Simulation summary

Task: estimate the HSE result for AgCuMgSiS<sub>4</sub> (I-4, No. 82).
Answer: calculated direct band gap 3.09 eV, calculated band gap with SOC 3.00 eV, crystal density 3.60 g cm⁻³ and formation energy with respect to competing phases -6 meV atom⁻¹

Q: What does r2SCAN+rVV10 give for KNaBi2Se4 (P2/m)?
A: The donor level depth E<sub>C</sub> − E<sub>D</sub> (hydrogenic model) is 3.9 meV, the effective Bohr radius of a hydrogenic donor is 53.6 Å and the effective static dielectric constant seen by a point charge is 36.3.